compound  system  functional  remark  energy required for desorption of the etch product [eV]
F-terminated m-HfO2(-111) (18.3 F nm⁻²)  reaction Hf(OCH3)3* + F* → Hf vacancy + HfF(OCH3)3(g) at a top Hf atom (originally bonded to 6 F; already out on the surface, 6.3 Å from its lattice site), rebuilt surface geometry, in-plane cell area 1.31 nm²  HSE06-D3(BJ)//r2SCAN+rVV10  not checked against measurements; includes a rearrangement of the surface; the surface has many rebuilt forms, and lower ones may exist; the surface is metastable, as it has a lower form  3.27